Computed values

ωB97M-V/SMD//B3LYP-D4 with no outer waters predicts that aqueous [MoO(C6H4O2)(OH)(H2O)] (distorted trigonal bipyramidal, doublet, ligand bound by 2 phenolic O; ligand, in any protonation state: catecholate) has a net spin population (α − β) on Mo of 0.98.